Relaxed structures from a DFT study of interstitial O near the interface of amorphous ZrO2 on amorphous Al2O3

They can include metastable forms and reference structures, such as a clean host or a free molecule. Learned potentials proposed many of the starting structures, and made any amorphous part.

A periodic cell (Al52O159Zr40, charge +2), relaxed in r2SCAN:
251
Lattice="11 0 0 0 11 0 0 0 23.5601" pbc="T T T"
O 0.699 4.507 0.118
Zr 0.013 6.539 0.187
Zr 1.102 9.467 0.317
Zr 4.604 2.243 0.437
O 2.305 0.139 0.532
O 9.591 3.088 0.513
O 3.824 5.357 0.523
O 6.964 7.173 0.555
Zr 8.1 1.785 0.785
O 9.896 8.192 0.997
Zr 7.932 8.866 0.999
Zr 4.407 9.999 1.061
O 8.506 10.908 1.393
O 1.373 7.63 1.457
O 4.305 7.733 1.469
O 0.821 1.914 1.636
O 7.437 4.928 1.595
O 6.227 9.769 1.772
Zr 5.393 5.744 1.917
O 4.31 1.028 2.005
O 4.992 3.63 2.049
Zr 10.97 3.77 2.143
O 10.176 5.761 2.099
O 0.584 9.95 2.269
O 6.951 1.612 2.587
O 3.197 9.815 2.72
Zr 2.008 0.584 2.753
Zr 10.628 8.158 2.925
O 1.644 4.28 2.991
O 8.461 8.942 3.092
Zr 2.966 7.868 3.282
Zr 8.335 5.329 3.376
O 3.94 6.091 3.401
O 6.666 6.662 3.391
Zr 7.405 10.756 3.361
Zr 5.185 2.325 3.604
O 9.515 3.567 3.618
O 1.192 7.047 3.949
O 3.284 1.561 4.119
O 6.969 3.916 4.224
O 9.004 0.663 4.278
O 9.427 6.97 4.338
O 0.965 0.735 4.491
Zr 2.689 4.854 4.543
O 6.085 9.597 4.484
O 4.423 3.834 4.742
O 10.972 9.038 4.822
Zr 7.479 7.933 4.88
Zr 8.346 2.487 5.051
O 6.462 1.486 5.211
O 3.442 8.313 5.215
Zr 10.395 10.806 5.535
O 1.724 3.346 5.612
O 7.557 5.982 5.729
Zr 0.084 7.133 5.768
O 8.572 9.497 5.771
Zr 2.373 1.413 5.964
Zr 5.875 4.712 5.979
O 1.673 5.842 6.074
Zr 4.81 9.455 6.157
O 10.062 1.97 6.3
O 4.195 0.429 6.355
O 10.206 5.37 6.439
O 4.215 5.867 6.469
O 7.717 3.492 6.734
O 6.463 8.282 6.653
O 1.419 10.81 6.776
O 4.904 3.232 7.208
Zr 0.706 4.115 7.201
Zr 5.843 1.393 7.444
O 1.008 8.05 7.353
Zr 2.906 6.911 7.525
Zr 8.454 5.303 7.587
O 10.041 10.415 7.599
O 7.856 0.728 7.661
Zr 7.906 9.494 7.679
O 1.625 2.326 7.923
O 8.942 7.477 7.927
O 6.393 5.348 8.002
O 3.683 8.777 7.959
O 5.876 10.312 7.973
Zr 9.599 1.554 8.259
O 10.009 3.729 8.443
Zr 0.899 9.865 8.383
O 1.526 5.495 8.482
O 4.122 1.039 9.021
Zr 5.076 4.231 9.004
O 6.25 2.488 9.231
O 3.915 6.229 9.431
O 0.089 0.701 9.534
Zr 4.38 10.023 9.531
O 3.205 3.716 9.729
O 8.55 5.549 9.652
O 8.653 9.447 9.681
Zr 2.256 1.757 9.806
O 2.266 10.464 9.844
Zr 9.395 7.374 9.967
O 8.99 2.113 10.138
O 1.639 7.686 10.087
O 0.345 8.391 10.098
O 5.957 8.476 10.125
Zr 2.049 5.318 10.407
O 0.897 3.64 10.621
Zr 9.602 4.014 10.632
O 5.796 10.909 10.844
Zr 5.584 1.885 11.049
O 5.538 4.131 11.061
O 10.687 5.985 11.079
Zr 4.753 7.175 11.073
O 3.701 8.897 11.294
Zr 7.372 9.667 11.255
Zr 10.2 0.884 11.464
O 3.668 1.735 11.482
O 8.483 7.834 11.657
O 1.292 1.406 11.824
Zr 1.641 9.003 11.816
O 8.23 0.388 11.973
O 3.138 6.145 12.027
O 8.259 4.4 12.158
O 10.224 2.786 12.26
Al 6.548 4.723 12.324
O 6.279 6.494 12.25
O 10.972 10.096 12.268
Al 0.94 3.173 12.38
Al 2.765 1.242 12.944
O 6.45 2.16 12.896
Al 10.79 6.241 12.867
O 1.088 7.484 13.066
O 0.794 4.806 13.181
Al 7.608 7.325 13.178
O 7.015 9.081 13.204
Al 8.11 1.391 13.516
O 2.126 10.438 13.452
O 2.255 2.894 13.586
O 4.287 0.59 13.743
O 9.147 6.269 13.685
O 9.86 0.838 13.781
Al 2.769 6.581 13.771
O 3.605 8.185 14.035
O 6.635 4.575 14.089
Al 0.279 10.735 14.056
Al 8.423 4.556 14.192
Al 5.615 1.538 14.356
O 8.643 2.83 14.479
O 4.404 5.817 14.528
Al 3.634 10.005 14.472
O 7.024 0.482 14.697
Al 1.553 4.089 14.854
O 6.794 7.26 14.902
Al 6.844 9.713 14.853
O 0.865 1.186 15.098
Al 10.233 2.151 15.088
Al 4.928 7.491 15.12
O 2.016 5.805 15.235
Al 5.381 4.572 15.312
O 10.555 9.719 15.272
O 10.836 3.862 15.449
O 5.18 9.449 15.428
O 5.204 2.744 15.598
O 8.13 9.173 15.92
O 3.188 10.925 15.947
O 8.444 5.216 15.98
Al 8.184 7.311 16.115
Al 2.191 1.367 16.242
O 2.383 3.201 16.195
O 1.762 8.502 16.304
O 9.977 7.107 16.364
O 9.631 1.245 16.48
Al -0.001 8.543 16.503
Al 9.26 10.447 16.547
Al 10.259 5.215 16.611
O 4.285 7.221 16.766
O 5.829 4.869 17.05
Al 2.383 6.171 16.971
Al 4.306 10.324 17.236
Al 5.529 2.345 17.379
O 7.254 2.861 17.543
Al 7.623 4.688 17.509
O 0.757 5.494 17.509
O 5.403 0.647 17.649
O 1.737 7.76 17.604
O 7.31 7.096 17.661
O 8.031 0.023 17.822
Al 8.543 1.697 17.755
O 10.385 9.717 17.751
O 2.49 1.541 17.95
Al 2.53 3.369 17.994
Al 5.554 7.553 17.953
O 9.585 4.415 18.119
O 3.204 5.111 18.121
O 5.445 9.267 18.159
O 2.915 10.095 18.405
O 4.421 3.104 18.603
Al 4.914 4.916 18.658
Al 6.745 10.327 18.787
Al 2.123 8.731 19.047
O 1.134 3.541 19.129
Al 0.147 5.053 19.198
O 9.153 2.076 19.332
O 7.576 5.118 19.26
O 5.256 6.554 19.342
Al 7.976 6.998 19.426
Al 10.636 10.389 19.384
Al 2.63 0.535 19.474
O 7.576 8.901 19.59
O 0.802 0.645 19.721
O 9.7 6.895 19.651
Al 8.791 3.855 19.783
O 0.621 9.017 19.891
O 1.093 6.251 20.202
O 6.645 0.438 20.267
O 3.018 7.938 20.273
Al 0.907 2.317 20.385
O 2.674 2.017 20.5
O 5.294 4.415 20.463
Al 3.915 3.214 20.621
Al 10.957 7.559 20.623
O 9.398 10.776 20.553
Al 8.224 1.269 20.687
O 10.239 4.248 20.738
O 3.698 10.647 20.775
O 7.794 3.025 21.031
Al 2.656 6.31 21.048
Al 5.741 6.074 21.136
O 7.239 7.019 21.128
Al 7.21 8.764 21.299
O 2.931 4.54 21.379
Al 3.961 8.913 21.42
Al 5.24 0.306 21.455
O 5.008 2.223 21.626
O 5.638 9.4 21.705
Al 6.344 3.451 21.832
O 4.373 6.944 21.936
O 0.386 2.4 22.098
O 0.077 8.064 22.332
Al 9.472 10.615 22.304
O 8.414 1.005 22.474
Al 10.309 3.856 22.542
O 6.415 5.067 22.535
O 8.335 9.282 22.562
O 2 6.396 22.764
O 9.381 5.503 22.942
O 0.017 10.942 23.042
O 3.13 8.892 23.083
O 5.071 0.349 23.245
Al 2.475 4.543 23.152
Al 1.237 1.524 23.463
O 6.541 2.716 23.509
O 2.725 2.768 23.453
Al 7.721 5.678 23.53
Al 3.5 7.081 23.549

A periodic cell (Al52O159Zr40), relaxed in r2SCAN:
251
Lattice="11 0 0 0 11 0 0 0 23.5601" pbc="T T T"
O 0.696 4.503 0.14
Al 3.282 7.124 0.068
Zr 0.012 6.55 0.164
Zr 4.619 2.258 0.424
Zr 1.099 9.453 0.379
O 9.593 3.094 0.52
O 3.724 5.399 0.539
O 2.298 0.14 0.571
O 7.058 7.216 0.557
Zr 8.115 1.781 0.824
O 10.072 8.282 1.045
Zr 8.008 8.901 1.045
Zr 4.463 9.978 1.034
O 1.649 7.534 1.274
O 4.359 7.765 1.41
O 8.577 10.922 1.419
O 7.424 4.953 1.609
O 0.837 1.935 1.66
O 6.291 9.805 1.758
Zr 5.335 5.794 1.883
O 4.319 1.074 1.992
O 4.99 3.669 2.006
O 10.202 5.858 2.116
Zr 10.984 3.797 2.161
O 0.758 9.781 2.398
O 6.938 1.603 2.59
O 3.323 9.864 2.705
Zr 2.077 0.593 2.759
O 1.598 4.318 3.073
Zr 10.605 8.038 3.054
O 8.473 8.916 3.108
Zr 2.929 7.924 3.234
Zr 8.263 5.319 3.412
O 3.902 6.144 3.369
O 6.615 6.68 3.39
Zr 7.4 10.762 3.45
Zr 5.167 2.387 3.591
O 9.471 3.586 3.576
O 1.213 7.039 3.931
O 3.278 1.606 4.112
O 9.055 0.731 4.185
O 6.916 3.91 4.232
O 9.357 6.941 4.401
O 0.965 0.748 4.457
O 6.022 9.546 4.451
Zr 2.628 5.006 4.615
O 4.375 3.918 4.707
Zr 7.428 7.933 4.874
Zr 8.324 2.489 5.027
O 10.87 8.957 4.961
O 6.464 1.423 5.146
O 3.39 8.399 5.138
Zr 10.389 10.835 5.503
O 1.778 3.405 5.644
O 8.43 9.679 5.626
O 7.482 5.967 5.724
Zr 2.326 1.42 5.967
Zr 5.772 4.765 6.01
Zr 10.879 7.138 6.054
Zr 4.738 9.44 6.136
O 1.571 5.917 6.195
O 4.138 0.413 6.264
O 10.011 1.958 6.28
O 10.159 5.164 6.291
O 4.126 5.928 6.479
O 7.678 3.439 6.728
O 6.475 8.307 6.662
O 1.289 10.865 6.759
O 4.816 3.255 7.212
Zr 0.707 4.127 7.223
Zr 5.727 1.419 7.429
Zr 8.455 5.231 7.538
O 1.064 8.094 7.45
O 9.343 7.32 7.639
Zr 7.788 9.699 7.564
O 9.904 10.461 7.557
O 7.758 0.809 7.651
Zr 2.83 6.91 7.732
O 1.554 2.33 7.906
O 5.8 10.36 7.919
O 6.386 5.28 8.003
O 3.736 8.75 7.978
Zr 9.523 1.62 8.254
O 9.97 3.734 8.431
Zr 0.722 9.89 8.425
O 1.503 5.444 8.579
O 3.946 1.001 8.836
Zr 5.062 4.202 9.065
O 6.143 2.409 9.246
O 10.976 0.747 9.511
O 4.076 6.056 9.462
O 8.391 9.293 9.476
Zr 4.31 10.068 9.533
O 8.565 5.586 9.569
Zr 2.24 1.804 9.769
O 3.17 3.671 9.832
O 2.168 10.427 9.822
Zr 9.454 7.45 9.866
O 0.025 8.744 10.024
O 8.907 2.176 10.147
O 2.24 7.436 10.218
O 5.803 8.514 10.173
Zr 2.051 5.371 10.541
O 0.774 3.704 10.611
Zr 9.566 4.057 10.624
O 5.861 10.968 10.654
O 5.563 4.029 11.116
O 10.645 6.07 11.057
Zr 4.491 7.279 11.078
Zr 5.668 1.886 11.163
Zr 7.306 9.627 11.179
O 3.735 1.566 11.416
O 3.669 9.132 11.438
Zr 10.192 0.879 11.471
Zr 1.55 9.02 11.483
O 8.443 7.817 11.562
O 1.302 1.439 11.719
O 8.234 0.347 11.968
O 8.202 4.451 12.177
O 3.196 6.116 12.237
O 10.185 2.773 12.295
O 6.138 6.532 12.258
O 10.963 10.139 12.283
Al 0.898 3.187 12.353
Al 6.469 4.79 12.363
Al 10.735 6.288 12.827
Al 2.762 1.193 12.876
O 6.513 2.102 13.003
O 0.99 7.57 12.998
O 0.862 4.886 13.081
Al 7.56 7.324 13.089
O 7.004 9.078 13.141
O 2.136 10.47 13.416
O 2.202 2.818 13.524
Al 8.168 1.337 13.566
O 9.105 6.303 13.678
Al 2.455 6.779 13.726
O 4.301 0.601 13.757
O 9.887 0.775 13.856
O 6.604 4.577 14.127
Al 0.353 10.674 14.07
Al 8.396 4.534 14.168
O 3.522 8.171 14.164
O 3.876 4.533 14.254
Al 5.677 1.421 14.426
Al 3.623 10.021 14.429
O 8.692 2.819 14.511
O 7.1 0.394 14.731
Al 1.815 4.141 14.779
Al 6.914 9.619 14.825
O 6.78 7.326 14.889
O 4.387 5.766 14.999
O 0.908 1.155 15.122
Al 10.32 2.152 15.098
O 1.927 5.958 15.236
Al 4.922 7.583 15.166
O 10.971 3.871 15.384
Al 5.376 4.337 15.372
O 5.221 9.465 15.371
O 10.842 9.62 15.39
O 5.323 2.557 15.725
O 8.268 9.137 15.845
O 8.47 5.188 15.964
O 3.198 10.855 15.968
Al 8.235 7.261 16.071
Al 2.234 1.348 16.243
O 2.449 3.18 16.191
O 10.016 7.052 16.368
O 9.71 1.224 16.504
Al 9.347 10.412 16.549
Al 10.329 5.163 16.563
Al 0.074 8.435 16.684
O 4.312 7.325 16.816
Al 2.336 6.273 16.983
O 5.877 4.764 17.093
Al 4.326 10.309 17.277
O 1.646 7.921 17.352
Al 5.594 2.305 17.5
Al 7.679 4.647 17.514
O 0.781 5.489 17.527
O 7.32 2.815 17.638
O 7.355 7.093 17.638
O 5.413 0.619 17.791
Al 8.621 1.656 17.784
O 10.372 9.677 17.816
O 8.065 10.993 17.806
O 2.528 1.53 17.955
Al 2.555 3.378 17.976
Al 5.618 7.56 17.969
O 9.627 4.358 18.089
O 3.231 5.148 18.07
O 5.508 9.266 18.147
O 2.936 10.069 18.412
O 4.418 3.112 18.649
Al 4.931 4.926 18.656
Al 6.779 10.33 18.803
Al 2.114 8.644 18.899
O 1.172 3.524 19.133
Al 0.174 5.03 19.189
O 7.644 5.113 19.254
O 5.315 6.55 19.345
O 9.215 2.042 19.372
Al 7.991 6.979 19.436
Al 10.675 10.358 19.428
Al 2.657 0.502 19.481
O 9.716 6.901 19.647
O 7.581 8.88 19.619
O 0.83 0.628 19.732
Al 8.826 3.831 19.779
O 0.68 8.985 19.872
O 1.117 6.24 20.152
O 3.056 7.907 20.16
O 6.695 0.418 20.301
Al 0.946 2.298 20.393
O 2.703 1.986 20.517
O 5.333 4.424 20.473
Al 3.946 3.194 20.601
Al 10.992 7.544 20.606
O 9.434 10.752 20.587
Al 8.262 1.259 20.723
O 10.263 4.251 20.739
O 3.737 10.627 20.76
O 7.82 3.026 21.037
Al 2.684 6.301 20.999
Al 5.717 6.085 21.178
O 7.246 6.992 21.153
O 2.958 4.519 21.343
Al 7.222 8.74 21.335
Al 3.95 8.87 21.387
Al 5.262 0.283 21.457
O 5.044 2.217 21.609
O 5.637 9.369 21.723
Al 6.366 3.459 21.838
O 4.312 6.945 21.939
O 0.399 2.396 22.102
O 0.041 8.059 22.312
Al 9.496 10.607 22.336
O 8.448 1.004 22.499
Al 10.314 3.848 22.552
O 6.383 5.072 22.587
O 8.357 9.279 22.585
O 1.93 6.346 22.651
O 9.383 5.495 22.948
O 3.082 8.916 23.037
Al 2.46 4.54 23.112
O 0.032 10.944 23.085
O 5.085 0.358 23.237
O 2.731 2.769 23.436
Al 1.241 1.524 23.487
O 6.569 2.707 23.504
Al 7.724 5.687 23.547

A periodic cell (Al52O159Zr40, charge -1, net moment 1 μB), relaxed in r2SCAN:
251
Lattice="11 0 0 0 11 0 0 0 23.5601" pbc="T T T"
O 0.709 4.528 0.123
Zr 0.017 6.56 0.199
Zr 1.108 9.488 0.33
Zr 4.623 2.265 0.443
O 2.308 0.16 0.506
O 9.595 3.108 0.524
O 3.842 5.374 0.502
O 6.962 7.202 0.541
Zr 8.107 1.785 0.778
O 9.888 8.195 1.016
Zr 7.929 8.901 1.024
Zr 4.417 10.012 1.041
O 4.317 7.746 1.443
O 8.525 10.921 1.369
O 1.374 7.643 1.462
O 0.837 1.946 1.632
O 7.439 4.961 1.604
O 6.225 9.805 1.776
Zr 5.397 5.763 1.922
O 4.278 1.048 1.995
O 4.993 3.65 2.043
O 10.192 5.782 2.108
Zr 10.977 3.802 2.168
O 0.579 9.965 2.27
O 6.896 1.606 2.502
O 3.177 9.826 2.658
Zr 2.02 0.614 2.752
O 1.637 4.312 3.03
Zr 10.621 8.169 2.952
O 8.456 8.977 3.09
Zr 2.96 7.88 3.254
Zr 8.324 5.357 3.411
O 3.938 6.102 3.39
O 6.662 6.705 3.372
Zr 7.395 10.808 3.425
Zr 5.176 2.337 3.612
O 9.518 3.609 3.63
O 1.195 7.067 3.969
O 3.267 1.593 4.117
O 9.055 0.74 4.175
O 6.955 3.93 4.219
O 9.428 7 4.341
O 0.952 0.769 4.461
O 6.051 9.594 4.457
Zr 2.702 4.883 4.593
O 4.429 3.855 4.759
Zr 7.482 7.972 4.867
O 10.943 9.054 4.85
Zr 8.343 2.508 5.048
O 6.511 1.419 5.063
O 3.435 8.399 5.12
Zr 10.368 10.857 5.531
O 1.734 3.377 5.637
O 7.571 6.001 5.683
O 8.489 9.646 5.677
Zr 0.136 7.177 5.821
Zr 2.321 1.403 5.987
Zr 5.88 4.748 6.015
O 1.731 5.885 6.133
Zr 4.787 9.464 6.146
O 4.165 0.435 6.299
O 10.019 1.955 6.288
O 10.258 5.406 6.433
O 4.245 5.931 6.49
O 6.468 8.296 6.625
O 7.78 3.534 6.716
O 1.287 10.854 6.761
O 4.954 3.272 7.233
Zr 0.749 4.168 7.259
O 1.067 8.065 7.397
Zr 5.733 1.39 7.563
Zr 8.497 5.367 7.58
Zr 7.847 9.576 7.639
O 9.915 10.464 7.588
O 7.761 0.802 7.657
Zr 2.947 6.888 7.692
O 1.585 2.345 7.913
O 8.983 7.548 7.856
O 3.72 8.757 7.949
O 6.451 5.347 7.983
O 5.829 10.3 7.956
Zr 9.511 1.634 8.27
O 10.026 3.774 8.438
Zr 0.716 9.864 8.442
O 1.564 5.506 8.55
O 3.993 1.006 8.889
Zr 5.142 4.276 9.088
O 6.177 2.435 9.302
O 10.972 0.772 9.525
O 4.106 6.106 9.508
Zr 4.282 10.044 9.546
O 8.581 5.61 9.612
O 8.405 9.483 9.63
O 3.261 3.649 9.697
Zr 2.217 1.79 9.798
O 2.155 10.474 9.774
Zr 9.4 7.517 9.959
O 0.066 8.692 10.027
O 8.916 2.219 10.14
O 5.726 8.507 10.267
O 2.315 7.434 10.438
Zr 2.213 5.324 10.494
O 0.907 3.704 10.645
Zr 9.6 4.113 10.65
O 5.785 10.993 10.683
O 5.578 4.058 11.133
O 10.607 6.074 11.123
Zr 5.588 1.913 11.191
Zr 4.402 7.402 11.323
Zr 7.233 9.687 11.262
Zr 10.11 0.917 11.479
O 3.646 1.67 11.456
O 3.606 9.286 11.452
O 8.391 7.889 11.631
Zr 1.504 8.998 11.594
O 1.248 1.417 11.787
O 8.122 0.44 11.995
O 8.212 4.478 12.175
O 3.24 5.796 12.226
O 10.191 2.821 12.26
O 6.149 6.572 12.292
O 10.851 10.129 12.262
Al 0.912 3.185 12.38
Al 6.49 4.845 12.356
Al 2.715 1.17 12.923
Al 10.783 6.288 12.887
O 6.381 2.124 13.044
O 1.139 7.47 13.031
O 0.726 4.806 13.228
Al 7.546 7.369 13.153
O 6.951 9.12 13.232
O 2.009 10.438 13.439
Al 8.036 1.371 13.601
O 2.206 2.86 13.59
O 4.215 0.504 13.722
O 9.111 6.334 13.697
O 9.808 0.856 13.796
Al 2.72 6.542 13.796
O 3.796 8.04 13.799
Al 0.222 10.712 14.033
O 6.615 4.595 14.116
Al 8.404 4.582 14.173
Al 5.504 1.421 14.437
O 8.618 2.852 14.499
Al 3.388 9.871 14.556
O 4.361 5.726 14.672
O 6.958 0.431 14.787
Al 1.522 4.1 14.857
O 6.788 7.297 14.922
Al 6.764 9.65 14.911
O 0.825 1.176 15.133
Al 10.211 2.152 15.098
Al 4.931 7.405 15.106
O 1.949 5.835 15.276
O 10.502 9.69 15.254
Al 5.377 4.499 15.352
O 10.823 3.854 15.493
O 1.893 8.84 15.462
O 5.066 9.405 15.482
O 5.188 2.688 15.662
O 3.274 0.067 15.966
O 8.461 5.255 15.985
O 8.098 9.166 15.963
Al 8.264 7.317 16.092
Al 2.173 1.405 16.244
O 2.37 3.233 16.201
O 10.079 7.143 16.319
Al 0.299 8.551 16.424
O 9.596 1.222 16.465
Al 9.312 10.384 16.547
Al 10.28 5.253 16.611
O 4.278 7.231 16.78
Al 2.331 6.249 17.017
O 5.844 4.848 17.078
Al 4.337 10.316 17.212
Al 5.54 2.332 17.431
Al 7.643 4.719 17.526
O 1.625 7.822 17.507
O 7.268 2.858 17.589
O 0.756 5.466 17.561
O 5.442 0.63 17.727
O 7.355 7.073 17.652
O 10.525 9.754 17.708
Al 8.55 1.669 17.761
Al 5.585 7.548 17.925
O 8.09 10.985 17.877
O 2.442 1.58 17.966
Al 2.481 3.414 17.995
O 9.566 4.441 18.129
O 3.188 5.145 18.145
O 5.469 9.256 18.162
O 2.924 10.09 18.379
O 4.402 3.113 18.621
Al 4.9 4.929 18.654
Al 6.751 10.327 18.788
Al 2.091 8.682 18.934
O 1.115 3.554 19.178
Al 0.117 5.069 19.233
O 9.184 2.072 19.332
O 7.577 5.129 19.292
O 5.291 6.562 19.329
Al 7.983 7.005 19.434
Al 10.662 10.376 19.363
Al 2.628 0.526 19.451
O 7.578 8.893 19.601
O 0.811 0.636 19.746
O 9.706 6.902 19.675
Al 8.779 3.846 19.778
O 0.647 9.018 19.9
O 3.011 7.932 20.211
O 6.663 0.419 20.288
O 1.068 6.236 20.257
Al 0.921 2.3 20.397
O 2.68 2.003 20.512
O 5.286 4.428 20.461
O 9.419 10.758 20.546
Al 3.911 3.215 20.603
Al 10.968 7.579 20.634
Al 8.243 1.256 20.674
O 10.196 4.261 20.763
O 3.711 10.653 20.751
O 7.761 3 20.989
Al 2.658 6.319 21.03
Al 5.756 6.079 21.118
O 7.249 7.029 21.145
Al 7.205 8.772 21.31
Al 5.241 0.311 21.449
O 2.932 4.545 21.372
Al 3.944 8.917 21.368
O 5.008 2.229 21.61
O 5.623 9.396 21.703
Al 6.34 3.458 21.815
O 4.371 6.949 21.9
O 0.395 2.42 22.106
O 0.073 8.088 22.347
Al 9.483 10.614 22.299
O 8.45 1.024 22.457
O 6.431 5.073 22.522
Al 10.311 3.875 22.558
O 8.327 9.301 22.568
O 2.012 6.414 22.761
O 9.384 5.524 22.962
O 0.021 10.953 23.044
Al 2.484 4.562 23.143
O 3.133 8.901 23.053
O 5.087 0.369 23.237
Al 1.251 1.548 23.465
O 6.554 2.728 23.484
O 2.742 2.791 23.453
Al 7.718 5.704 23.534
Al 3.519 7.097 23.521
